First-principles data

Q: What does r2SCAN-L give for Pt2MnZr in Pmmm (remark: not the ground state)?
A: The net magnetization is 0.00 μB/atom.

Task: estimate the HSE06 result for In6Co in P4/mmm.
Answer: electronic DOS in a window of about ±0.2 eV centered on the Fermi energy 0.482 states/eV per atom